With a collision-limit estimate on PBE0-D3(BJ), we obtain for the gas-phase reaction SiI(OMe)3 → SiI(OMe)2 + OMe (remark: not checked against measurements) a log10 of an upper bound on the high-pressure rate constant in s⁻¹ (200 °C) of -31.5, a log10 of an upper bound on the high-pressure rate constant in s⁻¹ (300 °C) of -22.6 and a log10 of an upper bound on the high-pressure rate constant in s⁻¹ (400 °C) of -16.3. With a collision-limit estimate on PBE0-D3(BJ), we obtain for the gas-phase reaction ZrCl3(NHiPr) → ZrCl3 + NHiPr (remark: not checked against measurements) a log10 of an upper bound on the high-pressure rate constant in s⁻¹ (200 °C) of -23.7, a log10 of an upper bound on the high-pressure rate constant in s⁻¹ (300 °C) of -16.1 and a log10 of an upper bound on the high-pressure rate constant in s⁻¹ (400 °C) of -10.8. With a collision-limit estimate on ωB97M(2)//PBE0-D3(BJ), we obtain for the gas-phase reaction Rh(acac)(cod) → Rh(cod) + acac (acac: acetylacetonato, cod: 1,5-cyclooctadiene) (remark: not checked against measurements) a log10 of an upper bound on the high-pressure rate constant in s⁻¹ (200 °C) of -27.6, a log10 of an upper bound on the high-pressure rate constant in s⁻¹ (300 °C) of -19.0 and a log10 of an upper bound on the high-pressure rate constant in s⁻¹ (400 °C) of -12.9. Calculations on the gas-phase reaction Te(SiH3)2 → Te(SiH3) + SiH3 with a collision-limit estimate on ωB97M-V//PBE0-D3(BJ) (remark: not checked against measurements; spin-orbit coupling is treated only roughly) yield a log10 of an upper bound on the high-pressure rate constant in s⁻¹ (200 °C) of -11.1, a log10 of an upper bound on the high-pressure rate constant in s⁻¹ (300 °C) of -6.0 and a log10 of an upper bound on the high-pressure rate constant in s⁻¹ (400 °C) of -2.4. With a collision-limit estimate on r2SCAN-D4//PBE0-D3(BJ), we obtain for the gas-phase reaction Rh(acac)(C2H4)2 → Rh(C2H4)2 + acac (acac: acetylacetonato) (remark: not checked against measurements) a log10 of an upper bound on the high-pressure rate constant in s⁻¹ (200 °C) of -19.9, a log10 of an upper bound on the high-pressure rate constant in s⁻¹ (300 °C) of -12.7 and a log10 of an upper bound on the high-pressure rate constant in s⁻¹ (400 °C) of -7.6. With a collision-limit estimate on ωB97M(2)//PBE0-D3(BJ), we obtain for the gas-phase reaction Ge(CF3)Cl3 → GeCl3 + CF3 (remark: not checked against measurements) a log10 of an upper bound on the high-pressure rate constant in s⁻¹ (200 °C) of -12.5, a log10 of an upper bound on the high-pressure rate constant in s⁻¹ (300 °C) of -6.9 and a log10 of an upper bound on the high-pressure rate constant in s⁻¹ (400 °C) of -3.0. Calculations on the gas-phase reaction ZnMe(GeH3) → ZnMe + GeH3 with a collision-limit estimate on r2SCAN-D4//PBE0-D3(BJ) (remark: not checked against measurements) yield a log10 of an upper bound on the high-pressure rate constant in s⁻¹ (200 °C) of -12.4, a log10 of an upper bound on the high-pressure rate constant in s⁻¹ (300 °C) of -7.1 and a log10 of an upper bound on the high-pressure rate constant in s⁻¹ (400 °C) of -3.5. Calculations on the gas-phase reaction [Mg(iBu)2]2 → 2 Mg(iBu)2 with a collision-limit estimate on ωB97M-V//PBE0-D3(BJ) (remark: not checked against measurements) yield a log10 of an upper bound on the high-pressure rate constant in s⁻¹ (200 °C) of 8.2, a log10 of an upper bound on the high-pressure rate constant in s⁻¹ (300 °C) of 10.2 and a log10 of an upper bound on the high-pressure rate constant in s⁻¹ (400 °C) of 11.6. Calculations on the gas-phase reaction La(NHMe)3 → La(NHMe)2 + NHMe with a collision-limit estimate on ωB97M-V//PBE0-D3(BJ) (remark: not checked against measurements) yield a log10 of an upper bound on the high-pressure rate constant in s⁻¹ (200 °C) of -20.8, a log10 of an upper bound on the high-pressure rate constant in s⁻¹ (300 °C) of -13.8 and a log10 of an upper bound on the high-pressure rate constant in s⁻¹ (400 °C) of -8.9. With a collision-limit estimate on r2SCAN-D4//PBE0-D3(BJ), we obtain for the gas-phase reaction WCl5(AsH3) → WCl5 + AsH3 (remark: not checked against measurements; spin-orbit coupling is treated only roughly) a log10 of an upper bound on the high-pressure rate constant in s⁻¹ (200 °C) of 12.3 and a log10 of an upper bound on the high-pressure rate constant in s⁻¹ (300 °C) of 13.1. Calculations on the gas-phase reaction As(OiPr)3 → As(OiPr)2 + OiPr with a collision-limit estimate on PBE0-D3(BJ) (remark: not checked against measurements) yield a log10 of an upper bound on the high-pressure rate constant in s⁻¹ (200 °C) of -14.5, a log10 of an upper bound on the high-pressure rate constant in s⁻¹ (300 °C) of -8.4 and a log10 of an upper bound on the high-pressure rate constant in s⁻¹ (400 °C) of -4.1. With a collision-limit estimate on ωB97M(2)//PBE0-D3(BJ), we obtain for the gas-phase reaction [AlCl2(SH)]2 → 2 AlCl2(SH) (remark: not checked against measurements) a log10 of an upper bound on the high-pressure rate constant in s⁻¹ (200 °C) of 2.0, a log10 of an upper bound on the high-pressure rate constant in s⁻¹ (300 °C) of 5.2 and a log10 of an upper bound on the high-pressure rate constant in s⁻¹ (400 °C) of 7.5. With a collision-limit estimate on ωB97M(2)//PBE0-D3(BJ), we obtain for the gas-phase reaction As(NHMe)3 → As(NHMe)2 + NHMe (remark: not checked against measurements) a log10 of an upper bound on the high-pressure rate constant in s⁻¹ (200 °C) of -11.0, a log10 of an upper bound on the high-pressure rate constant in s⁻¹ (300 °C) of -5.7 and a log10 of an upper bound on the high-pressure rate constant in s⁻¹ (400 °C) of -2.0. With a collision-limit estimate on CCSD(T)//PBE0-D3(BJ), we obtain for the gas-phase reaction Fe(CO)4(PF3) → Fe(CO)3(PF3) + CO (remark: not checked against measurements) a log10 of an upper bound on the high-pressure rate constant in s⁻¹ (200 °C) of -0.9, a log10 of an upper bound on the high-pressure rate constant in s⁻¹ (300 °C) of 2.6 and a log10 of an upper bound on the high-pressure rate constant in s⁻¹ (400 °C) of 5.0. With a collision-limit estimate on PBE0-D3(BJ), we obtain for the gas-phase reaction ScI2 → ScI + I (remark: not checked against measurements; a ground state's spin is unsure) a log10 of an upper bound on the high-pressure rate constant in s⁻¹ (200 °C) of -25.0, a log10 of an upper bound on the high-pressure rate constant in s⁻¹ (300 °C) of -18.0 and a log10 of an upper bound on the high-pressure rate constant in s⁻¹ (400 °C) of -13.1. Calculations on the gas-phase reaction Ru(acnac)3 → Ru(acnac)2 + acnac (acnac: 4-methylamino-3-penten-2-onato) with a collision-limit estimate on r2SCAN-D4//PBE0-D3(BJ) (remark: not checked against measurements) yield a log10 of an upper bound on the high-pressure rate constant in s⁻¹ (200 °C) of -15.0, a log10 of an upper bound on the high-pressure rate constant in s⁻¹ (300 °C) of -8.6 and a log10 of an upper bound on the high-pressure rate constant in s⁻¹ (400 °C) of -4.1. Calculations on the gas-phase reaction V(NtBu)Cl3 → V(NtBu)Cl2 + Cl with a collision-limit estimate on r2SCAN-D4//PBE0-D3(BJ) (remark: not checked against measurements) yield a log10 of an upper bound on the high-pressure rate constant in s⁻¹ (200 °C) of -22.9, a log10 of an upper bound on the high-pressure rate constant in s⁻¹ (300 °C) of -15.8 and a log10 of an upper bound on the high-pressure rate constant in s⁻¹ (400 °C) of -10.8. Calculations on the gas-phase reaction [Ag(OMe)]2 → 2 Ag(OMe) with a collision-limit estimate on PBE0-D3(BJ) (remark: not checked against measurements) yield a log10 of an upper bound on the high-pressure rate constant in s⁻¹ (200 °C) of 0.2, a log10 of an upper bound on the high-pressure rate constant in s⁻¹ (300 °C) of 3.3 and a log10 of an upper bound on the high-pressure rate constant in s⁻¹ (400 °C) of 5.5. Calculations on the gas-phase reaction BMe2Et → BMe2 + Et with a collision-limit estimate on CCSD(T)//PBE0-D3(BJ) (remark: not checked against measurements) yield a log10 of an upper bound on the high-pressure rate constant in s⁻¹ (200 °C) of -25.9, a log10 of an upper bound on the high-pressure rate constant in s⁻¹ (300 °C) of -17.8 and a log10 of an upper bound on the high-pressure rate constant in s⁻¹ (400 °C) of -12.2. With a collision-limit estimate on ωB97M(2)//PBE0-D3(BJ), we obtain for the gas-phase reaction LaCl3(AsH3) → LaCl3 + AsH3 (remark: not checked against measurements) a log10 of an upper bound on the high-pressure rate constant in s⁻¹ (200 °C) of 10.6, a log10 of an upper bound on the high-pressure rate constant in s⁻¹ (300 °C) of 11.7 and a log10 of an upper bound on the high-pressure rate constant in s⁻¹ (400 °C) of 12.5. Calculations on the gas-phase reaction SbH2Ph → SbH2 + Ph with a collision-limit estimate on r2SCAN-D4//PBE0-D3(BJ) (remark: not checked against measurements) yield a log10 of an upper bound on the high-pressure rate constant in s⁻¹ (200 °C) of -10.1, a log10 of an upper bound on the high-pressure rate constant in s⁻¹ (300 °C) of -5.3 and a log10 of an upper bound on the high-pressure rate constant in s⁻¹ (400 °C) of -1.9. Calculations on the gas-phase reaction Al(CF3)3 → Al(CF3)2 + CF3 with a collision-limit estimate on PBE0-D3(BJ) (remark: not checked against measurements) yield a log10 of an upper bound on the high-pressure rate constant in s⁻¹ (200 °C) of -12.3, a log10 of an upper bound on the high-pressure rate constant in s⁻¹ (300 °C) of -6.7 and a log10 of an upper bound on the high-pressure rate constant in s⁻¹ (400 °C) of -2.8. With a collision-limit estimate on ωB97M-V//PBE0-D3(BJ), we obtain for the gas-phase reaction GaF3(OH2) → GaF3 + H2O (remark: not checked against measurements) a log10 of an upper bound on the high-pressure rate constant in s⁻¹ (200 °C) of 5.3, a log10 of an upper bound on the high-pressure rate constant in s⁻¹ (300 °C) of 7.2 and a log10 of an upper bound on the high-pressure rate constant in s⁻¹ (400 °C) of 8.5. With a collision-limit estimate on CCSD(T)//PBE0-D3(BJ), we obtain for the gas-phase reaction BiMe2Cl → BiMe2 + Cl (remark: not checked against measurements) a log10 of an upper bound on the high-pressure rate constant in s⁻¹ (200 °C) of -18.9, a log10 of an upper bound on the high-pressure rate constant in s⁻¹ (300 °C) of -12.8 and a log10 of an upper bound on the high-pressure rate constant in s⁻¹ (400 °C) of -8.4. With a collision-limit estimate on ωB97M(2)//PBE0-D3(BJ), we obtain for the gas-phase reaction SnH3I → SnH2I + H (remark: not checked against measurements) a log10 of an upper bound on the high-pressure rate constant in s⁻¹ (200 °C) of -16.9, a log10 of an upper bound on the high-pressure rate constant in s⁻¹ (300 °C) of -10.9 and a log10 of an upper bound on the high-pressure rate constant in s⁻¹ (400 °C) of -6.8. With a collision-limit estimate on ωB97M-V//PBE0-D3(BJ), we obtain for the gas-phase reaction BBr3 → BBr2 + Br (remark: not checked against measurements) a log10 of an upper bound on the high-pressure rate constant in s⁻¹ (200 °C) of -28.1, a log10 of an upper bound on the high-pressure rate constant in s⁻¹ (300 °C) of -20.2 and a log10 of an upper bound on the high-pressure rate constant in s⁻¹ (400 °C) of -14.6. Calculations on the gas-phase reaction SnH2Me2 → SnHMe2 + H with a collision-limit estimate on CCSD(T)//PBE0-D3(BJ) (remark: not checked against measurements) yield a log10 of an upper bound on the high-pressure rate constant in s⁻¹ (200 °C) of -18.5, a log10 of an upper bound on the high-pressure rate constant in s⁻¹ (300 °C) of -12.3 and a log10 of an upper bound on the high-pressure rate constant in s⁻¹ (400 °C) of -8.0. Calculations on the gas-phase reaction Sb(OSiMe3)3 → Sb(OSiMe3)2 + OSiMe3 with a collision-limit estimate on r2SCAN-D4//PBE0-D3(BJ) (remark: not checked against measurements) yield a log10 of an upper bound on the high-pressure rate constant in s⁻¹ (200 °C) of -21.2, a log10 of an upper bound on the high-pressure rate constant in s⁻¹ (300 °C) of -13.8 and a log10 of an upper bound on the high-pressure rate constant in s⁻¹ (400 °C) of -8.6. Calculations on the gas-phase reaction YI → Y + I with a collision-limit estimate on CCSD(T)//PBE0-D3(BJ) (remark: not checked against measurements; the program warned about an electronic state) yield a log10 of an upper bound on the high-pressure rate constant in s⁻¹ (200 °C) of -25.2, a log10 of an upper bound on the high-pressure rate constant in s⁻¹ (300 °C) of -18.2 and a log10 of an upper bound on the high-pressure rate constant in s⁻¹ (400 °C) of -13.3. Calculations on the gas-phase reaction [ScEt3]2 → 2 ScEt3 with a collision-limit estimate on r2SCAN-D4//PBE0-D3(BJ) (remark: not checked against measurements) yield a log10 of an upper bound on the high-pressure rate constant in s⁻¹ (200 °C) of -0.2, a log10 of an upper bound on the high-pressure rate constant in s⁻¹ (300 °C) of 3.3 and a log10 of an upper bound on the high-pressure rate constant in s⁻¹ (400 °C) of 5.7. Calculations on the gas-phase reaction Ba(acac)2 → Ba(acac) + acac (acac: acetylacetonato) with a collision-limit estimate on r2SCAN-D4//PBE0-D3(BJ) (remark: not checked against measurements) yield a log10 of an upper bound on the high-pressure rate constant in s⁻¹ (200 °C) of -31.1, a log10 of an upper bound on the high-pressure rate constant in s⁻¹ (300 °C) of -22.1 and a log10 of an upper bound on the high-pressure rate constant in s⁻¹ (400 °C) of -15.8. Calculations on the gas-phase reaction SbMe2(NEt2) → SbMe2 + NEt2 with a collision-limit estimate on CCSD(T)//PBE0-D3(BJ) (remark: not checked against measurements) yield a log10 of an upper bound on the high-pressure rate constant in s⁻¹ (200 °C) of -5.0, a log10 of an upper bound on the high-pressure rate constant in s⁻¹ (300 °C) of -0.8 and a log10 of an upper bound on the high-pressure rate constant in s⁻¹ (400 °C) of 2.2.